Crystal, Symmetry, System, Method, Remark, Result
"benzaldehyde adsorbed on Si(100)-(2×1), with one Cl on each dimer atom", -, "coverage 0.85 per nm², intact", ωB97M-V//r2SCAN+rVV10, "not checked against measurements; at best metastable, as a reacted form is lower in r2SCAN+rVV10", adsorption energy (negative if bound) -0.44 eV
pristine rhodium (111) substrate, -, "Al atom (in C2H6Al; bonded to 2 C, and to 3 Rh of the surface) of reacted AlHMe2 (split into C2H6Al (on Rh) and H (on Rh)), coverage 1.01 per nm²", r2SCAN ΔSCF on r2SCAN+rVV10 geometries, "its lab check passed, but had no case like this; its calibration, in a metal, may not carry over; other products may be lower", "core-level Al 2p3/2 binding energy (from the Fermi level, calibrated to one measured line) 72.40 eV"
AlH(CH₂CHCH₂)* → AlH* + CH₂CHCH₂* on Al/Rh-terminated RhAl(110), -, -, rev-vdW-DF2, -, Al-C distance in the transition state (breaking bond) 3.06 Å; magnitude of the transition state's imaginary frequency (rigid slab) 81 cm-1; net Bader charge on the adsorbate in the transition state 0.04 e; zero-point correction to the forward barrier -0.06 eV
cubic copper (Cu), "Fm3̄m, No. 225", point defect Sc(Cu), RPBE, the same calculation in PBEsol missed its lab check, relaxation volume 9.9 Å³; slope of the formation energy with tensile biaxial strain in the (111) plane -100 meV/%; slope of the formation energy with tensile strain under uniaxial stress along [100] -14 meV/%